Calculated properties

| crystal | symmetry | system | theory | result |
|---|---|---|---|---|
| orthorhombic Cd3SSe2 | Imm2, No. 44 | (100) slab, 4.3 Å thick film | DFT-PBEsol | E_vac − E_CBM 3.70 eV |
| triclinic ordered Sn0.25Si0.25Ge0.5 | P1, No. 1 | neutral missing Si atom (v_Si) (site 3 of 3), periodic cell with 24 atoms | DFT (LDA) | computed HOMO-LUMO gap 0.000 eV |